Computed values

Q: What does DFT (r2SCAN) give for ordered Sn0.25Ge0.625Si0.125 (space group P3m1)?
A: The cell volume per atom is 25 Å^3/atom.

Q: What does PET-OMAD-S (machine-learned potential) give for zinc-blende AlP (space group F-43m)?
A: The cell volume per atom is 20 Å^3/atom.